{"formula": "monoclinic PtMoSe4", "sg": "No. 10", "case": "at 1 GPa", "xc": "GFN1-xTB (tight binding)", "volume per atom [A^3/atom]": 20}
{"formula": "GaAlAsP", "sg": "Pmm2", "xc": "DFT-PBEsol", "lattice constant a [Å]": 3.932, "lattice constant b [Å]": 3.935, "c [Å]": 5.560, "ρ [g/cm3]": 3.910, "average nearest-neighbor distance ⟨dNN⟩ [Å]": 2.394, "shortest P nearest-neighbour distance [Å]": 2.380}